DFT results

Formula & Space group & Theory & Remark & Result \\
\hline
monoclinic Sc$_2$Pd$_3$Zn$_2$ & C2/m & r²SCAN & - & electrons per atom (filled shells, Sc 3d) 1.8; band centre from the Fermi level (filled shells, Sc 3d) -2.44 eV; electrons per atom (filled shells, Pd 4d) 9.4; band centre from the Fermi level (filled shells, Pd 4d) -3.54 eV; electrons per atom (filled shells, Zn 3d) 10; band centre from the Fermi level (filled shells, Zn 3d) -7.42 eV \\
orthorhombic RbBa$_2$ReN$_4$ & Pmn2$_1$ & r²SCAN shifted to the HSE06 gap & - & onset of direct absorption at 1 per μm 3.38 eV; calculated onset above band gap 0.21 eV; onset of direct absorption at 10 per μm 3.98 eV; direct absorption at 589 nm 0.00 per μm; efficiency of an ideal solar cell 0.5 μm thick by direct absorption 1.9 % \\
monoclinic AgBiCl$_4$ & C2/c & r²SCAN+rVV10 & - & volume 28 Å³/atom \\
orthorhombic HgScF$_5$ & Immm & r²SCAN+rVV10 shifted to the HSE06 gap & - & onset of direct absorption at 1 per μm 5.85 eV; calculated onset above band gap 0.97 eV; onset of direct absorption at 10 per μm 6.15 eV; direct absorption at 589 nm 0.00 per μm; efficiency of an ideal solar cell 0.5 μm thick by direct absorption 0.0 % \\
triclinic C$_{14}$H$_{18}$CuN$_4$O$_{14}$ & P-1 & r²SCAN+rVV10 & - & site moments (Cu) 0.70 μB \\
tetragonal CaAu$_2$GaAl & P4/nmm & r²SCAN & - & quadrupole coupling size (Ga) 12.4 MHz; highest NQR line (Ga) 6.19 MHz; field gradient Vzz (Al) -0.63 ×10²¹ V/m²; field gradient's asymmetry (Al) 0.00; quadrupole coupling size (Al) 2.24 MHz; highest NQR line (Al) 0.671 MHz \\
La8GaBi5 & I-4 & r²SCAN+rVV10 & - & field gradient Vzz (Ga) 1.69 ×10²¹ V/m²; field gradient's asymmetry (Ga) 0.00; quadrupole coupling size (Ga) 6.98 MHz; highest NQR line (Ga) 3.49 MHz \\
orthorhombic VMo$_2$B$_4$ & Immm & r²SCAN & - & permittivity at 633 nm (ε1) -8.5; permittivity at 633 nm (ε2) 18 \\
rhombohedral AgIn$_4$SbSe$_8$ & R3m & r²SCAN+rVV10 & - & shear modulus 13.2 GPa; Young's modulus 36.8 GPa; Poisson ratio 0.40; density 5.85 g/cm³; hydrostatic bulk modulus 59.5 GPa; universal anisotropy index 2.6 \\
BaNi2In & P63/mmc & r²SCAN & metallic, and in good metals electrons carry most of the heat & bulk over shear modulus 2.88; longitudinal sound speed 3.67 km/s; transverse sound speed 1.79 km/s; mean sound speed 2.01 km/s; Debye temperature 209 K; minimum lattice thermal conductivity 0.49 W/(m K) \\
triclinic Y$_2$GeO$_4$(CO$_3$) & P-1 & r²SCAN & - & electron density of states mass 0.66 m_e; effective density of conduction states at 300 K 1.3e+19 per cm³; distance to the next conduction band 0.47 eV; hole mass 9.0 m_e; hole density of states mass 11 m_e; effective density of valence states at 300 K 9.6e+20 per cm³ \\
orthorhombic Nd$_3$Pd$_6$Sb$_5$ & Pmmn & r²SCAN & - & electrons per atom (filled shells, Nd 5d) 2.2; band centre from the Fermi level (filled shells, Nd 5d) -2.47 eV; electrons per atom (filled shells, Pd 4d) 9.4; band centre from the Fermi level (filled shells, Pd 4d) -3.23 eV; electrons per atom (filled shells, Sb 5s) 1.5; band centre from the Fermi level (filled shells, Sb 5s) -9.98 eV \\